Computed values

According to DFT (r2SCAN), Cu2As [P4/nmm] has an elastic stiffness C11 of 163 GPa, an elastic stiffness C12 of 82.2 GPa, an elastic stiffness C13 of 97.7 GPa, an elastic stiffness C33 of 212 GPa, an elastic stiffness C44 of 24.8 GPa and an elastic stiffness C66 of 28.2 GPa.

According to r²SCAN+rVV10, Ba5 Ca1 Te6 [C2/m] has an elastic stiffness C11 of 57.9 GPa, an elastic stiffness C12 of 17.4 GPa, an elastic stiffness C13 of 25.0 GPa, an elastic stiffness C22 of 57.7 GPa, an elastic stiffness C23 of 24.9 GPa and an elastic stiffness C33 of 50.2 GPa.

At the DFT (r2SCAN) level, Co3C [Pnma] shows an elastic stiffness C44 of 12.3 GPa, an elastic stiffness C55 of 122 GPa and an elastic stiffness C66 of 129 GPa.

According to r²SCAN+U, Ca1 Ga1 Mn1 O5 Sr1 [C2] has an elastic stiffness C44 of 65.5 GPa, an elastic stiffness C55 of 67.0 GPa, an elastic stiffness C66 of 67.5 GPa, an elastic stiffness C15 of -14.1 GPa, an elastic stiffness C25 of 4.9 GPa and an elastic stiffness C35 of 10.0 GPa.

According to DFT (r2SCAN), Al8 Ni1 Zr2 [P4/mmm] has an elastic stiffness C11 of 225 GPa, an elastic stiffness C12 of 47.5 GPa, an elastic stiffness C13 of 69.8 GPa, an elastic stiffness C33 of 207 GPa, an elastic stiffness C44 of 69.9 GPa and an elastic stiffness C66 of 78.9 GPa.

According to DFT (r2SCAN), Rh3 Si1 Y4 [Pmm2] has an elastic stiffness C44 of 46.6 GPa, an elastic stiffness C55 of 34.7 GPa and an elastic stiffness C66 of 44.1 GPa.

According to DFT (r2SCAN), Co3 Ga2 Mn1 [P-3m1] has an elastic stiffness C11 of 328 GPa, an elastic stiffness C12 of 110 GPa, an elastic stiffness C13 of 85.6 GPa, an elastic stiffness C33 of 360 GPa, an elastic stiffness C44 of 72.6 GPa and an elastic stiffness C14 of 47.9 GPa.

According to DFT (r2SCAN), C3 Fe2 Y2 [C2/m] has an elastic stiffness C11 of 239 GPa, an elastic stiffness C12 of 32.7 GPa, an elastic stiffness C13 of 61.8 GPa, an elastic stiffness C22 of 254 GPa, an elastic stiffness C23 of 104 GPa and an elastic stiffness C33 of 275 GPa.

According to r²SCAN+rVV10, Ba2 Sn1 Te5 [Pnma] has an elastic stiffness C44 of 13.7 GPa, an elastic stiffness C55 of 20.4 GPa and an elastic stiffness C66 of 17.3 GPa.

According to r²SCAN+U, Ba3 Fe1 O5 [Pnma] has an elastic stiffness C44 of 23.6 GPa, an elastic stiffness C55 of 26.8 GPa and an elastic stiffness C66 of 32.6 GPa.

According to r²SCAN+rVV10, Br4 Os1 Y4 [C2/c] has an elastic stiffness C44 of 18.5 GPa, an elastic stiffness C55 of 21.4 GPa, an elastic stiffness C66 of 35.7 GPa, an elastic stiffness C15 of -5.1 GPa, an elastic stiffness C25 of 1.8 GPa and an elastic stiffness C35 of -1.7 GPa.

According to DFT (r2SCAN), Au1 Sn1 [Fddd] (remark: elastically unstable) has an elastic stiffness C44 of -0.1 GPa, an elastic stiffness C55 of -0.7 GPa and an elastic stiffness C66 of 34.2 GPa.

According to DFT (r2SCAN), Bi4NiS7 [C2/m] has an elastic stiffness C44 of 12.5 GPa, an elastic stiffness C55 of 24.8 GPa, an elastic stiffness C66 of 41.9 GPa, an elastic stiffness C15 of -4.2 GPa, an elastic stiffness C25 of 0.7 GPa and an elastic stiffness C35 of 1.2 GPa.

According to DFT (r2SCAN), Ba2 F2 O2 [C2/m] (remark: elastically unstable) has an elastic stiffness C44 of 20.0 GPa, an elastic stiffness C55 of 25.2 GPa, an elastic stiffness C66 of 10.0 GPa, an elastic stiffness C15 of 5.7 GPa, an elastic stiffness C25 of -2.8 GPa and an elastic stiffness C35 of 5.6 GPa.

At the r²SCAN+rVV10 level, Ag2 Au1 Sn1 Te4 [I-42m] shows an elastic stiffness C11 of 57.7 GPa, an elastic stiffness C12 of 46.0 GPa, an elastic stiffness C13 of 47.0 GPa, an elastic stiffness C33 of 59.7 GPa, an elastic stiffness C44 of 16.2 GPa and an elastic stiffness C66 of 14.5 GPa.

At the DFT (r2SCAN) level, Ba2PdAg [P21/m] shows an elastic stiffness C11 of 37.0 GPa, an elastic stiffness C12 of 20.6 GPa, an elastic stiffness C13 of 16.7 GPa, an elastic stiffness C22 of 44.3 GPa, an elastic stiffness C23 of 22.8 GPa and an elastic stiffness C33 of 45.7 GPa.

According to r²SCAN+U, usovite-type Ba2CaCuFe2F14 has an elastic stiffness C11 of 91.1 GPa, an elastic stiffness C12 of 45.8 GPa, an elastic stiffness C13 of 27.9 GPa, an elastic stiffness C22 of 102 GPa, an elastic stiffness C23 of 34.2 GPa and an elastic stiffness C33 of 107 GPa.

At the DFT (r2SCAN) level, AgCuGeSe3 [Cc] shows an elastic stiffness C44 of 16.3 GPa, an elastic stiffness C55 of 19.4 GPa, an elastic stiffness C66 of 21.8 GPa, an elastic stiffness C15 of 6.7 GPa, an elastic stiffness C25 of -10.3 GPa and an elastic stiffness C35 of -0.7 GPa.

According to DFT (r2SCAN), Fe1 Pd2 [Immm] has an elastic stiffness C11 of 223 GPa, an elastic stiffness C12 of 177 GPa, an elastic stiffness C13 of 120 GPa, an elastic stiffness C22 of 213 GPa, an elastic stiffness C23 of 184 GPa and an elastic stiffness C33 of 224 GPa.

At the DFT (r2SCAN) level, copper(II) monofluorophosphate (CuPO3F) [P-1] shows an elastic stiffness C44 of 4.5 GPa, an elastic stiffness C55 of 26.2 GPa, an elastic stiffness C66 of 25.4 GPa, an elastic stiffness C14 of -4.6 GPa, an elastic stiffness C15 of 3.1 GPa and an elastic stiffness C16 of -4.2 GPa.

At the DFT (r2SCAN) level, As3 Sb1 Si2 Zn2 [C2] shows an elastic stiffness C11 of 130 GPa, an elastic stiffness C12 of 50.0 GPa, an elastic stiffness C13 of 33.5 GPa, an elastic stiffness C22 of 112 GPa, an elastic stiffness C23 of 49.6 GPa and an elastic stiffness C33 of 128 GPa.

According to DFT (r2SCAN), P1 Ti2 [I4/mmm] has an elastic stiffness C11 of 230 GPa, an elastic stiffness C12 of 129 GPa, an elastic stiffness C13 of 97.4 GPa, an elastic stiffness C33 of 330 GPa, an elastic stiffness C44 of 84.5 GPa and an elastic stiffness C66 of 119 GPa.

At the DFT (r2SCAN) level, C19 Er10 Ru10 [Cm] shows an elastic stiffness C46 of 0.0 GPa.

According to DFT (r2SCAN), Ga4 Mg1 S7 [Pmn21] has an elastic stiffness C44 of 10.3 GPa, an elastic stiffness C55 of 19.9 GPa and an elastic stiffness C66 of 20.3 GPa.